Calculated properties

Within r²SCAN+D3(BJ), Si4SOSe6 (space group Cm) (remark: doubtful: the cell and its end members may not have kept one structure) is found to have an alloy formation enthalpy from the C2/m parent compounds Si2SSe3 and Si2OSe3 of -2.777 meV atom⁻¹.